Calculated properties

* monoclinic MgBa5 (space group C2/m, No. 12): r2SCAN minimum nearest-neighbour distance 3.694 angstrom